Simulation summary

| Crystal | Space group | System | Theory | Result |
|---|---|---|---|---|
| ScIrGe | Pnma | (112) surface | r²SCAN | E_surf 1.70 J/m^2 |
| Cs2Te2 | Pbam | - | HSEsol, of the electrons alone, at long wavelengths | refractive index anisotropy (Δn) 0.301; index of refraction (n) 2.198 |
| Tl₄As₂O₇ | P3̄m1 | - | r²SCAN+rVV10 | mean atomic volume 17.5 A^3/atom |
| Ag₂Al₂SeS₃ | C2 | - | B3LYP, of the electrons alone, at long wavelengths | refractive index anisotropy (Δn) 0.074; index of refraction (n) 2.255 |
| Sc₂Sn₂O₇ | P2₁/c | - | r²SCAN | shear modulus of elasticity 51 GPa; Young's modulus of elasticity 135 GPa |
| In₂TeO₆ | P321 | - | r²SCAN | mass density 6.76 g/cm³; decomposition energy (negative if stable) -96 meV atom⁻¹; E_coh 4.26 eV/atom |
| Sc₃Mg₂Zr | P4/mmm | - | linear response in r²SCAN | λ_e-ph 0.42 |
| ReTe₂ | P1̄ | - | strained cells' levels (r²SCAN, without spin-orbit coupling) | hole deformation potential Ξ_h 3.0 eV |
| Mg₃In₂S₆ | R3 | - | r²SCAN | phonon thermal conductivity κ_ph in the direction where it is highest, from the Boltzmann equation with r2SCAN at 300 K 4.83 W m⁻¹ K⁻¹ |
| Cu₃Mo₂O₈(OH)₂ | P1̄ | - | r²SCAN+U | formation energy from the elements -1.39 eV/atom |
| CuMnVO₄ | Cmcm | start: r²SCAN | G₀W₀@r²SCAN | r2SCAN+G0W0 band gap 2.13 eV; minimum spin-conserving direct band gap (r2SCAN+G0W0) 2.24 eV; CBM spin splitting (G0W0, r²SCAN starting point) 0.00 eV; valence band edge spin splitting (G0W0 on r2SCAN) 0.00 eV |
| Mg₃Zn₂Ga₃ | Pmmm | - | r²SCAN | net magnetization 0.00 μB/atom |
| CdAl₄As₄Se | R3m | - | HSE06 | theoretical minimum direct band gap 2.34 eV; mass density 4.16 g/cm³; decomposition energy (negative if stable) 13 meV atom⁻¹ |
| AlNbO4 | P2/c | - | G₀W₀@r²SCAN (with r²SCAN's spin-orbit coupling added) | smallest direct bandgap in single-shot GW (G₀W₀) with spin–orbit effects 5.45 eV; theoretical energy difference between the lowest direct and fundamental quasiparticle gaps (G₀W₀ including spin–orbit coupling) 0.12 eV |
| Bi₂Si₃O₉ | P6₃/m | - | HSE06+D3 | formation energy from the elements -2.36 eV/atom |
| alpha2-Ti₃Al | - | (0001) surface | r²SCAN | work function 4.32 eV |